Computed values

At the r2SCAN meta-GGA level, Ti₃Si₂N₆ (P3̄m1) shows a cohesive energy per atom of 6.29 eV atom⁻¹ and a total DOS at the Fermi energy of 0.212 per eV per atom.
At the r2SCAN meta-GGA level, Fe₂IrB (I4̄) shows a largest atom-resolved magnetic moment of 2.96 Bohr magnetons, a magnetization of 1.58 T, a magnitude of the spin polarization at the Fermi level of 29 % and a ferromagnetic stabilization energy relative to the lowest competing magnetic order of 85 meV per magnetic atom.
At the r2SCAN meta-GGA level, siliceous ferrierite (SiO2) (Immm) shows a ρ of 1.77 g/cc, an energy above the convex hull of competing phases of 19 meV/atom and a cohesive energy per atom of 6.45 eV atom⁻¹. As measured, SiO2 (low moganite, C2/c) has a density of 2.62 g/cm³ (298 K, crystallographic). As measured, SiO2 (phase not stated) has a cohesive energy of 6.444 eV per atom (atomization energy per formula unit).
At the r2SCAN meta-GGA level, the (110) surface of galena (PbS) (Fm3̄m) shows a specific surface energy of 0.30 J m-2.
According to r2SCANh, CdInGeSb₃ (P2₁) has a formation energy from the elements of -0.07 eV atom⁻¹.
At the r2SCAN meta-GGA level, Cu2ZnTiTe4 (P31) shows a compression modulus of 30 GPa.
According to r2SCAN meta-GGA, the (110) surface of Pt2B (Pnnm) has a work function Φ of 5.00 eV.
At the r2SCAN meta-GGA level, BaNb₂O₆ (Pbcn) shows a compression modulus of 82 GPa.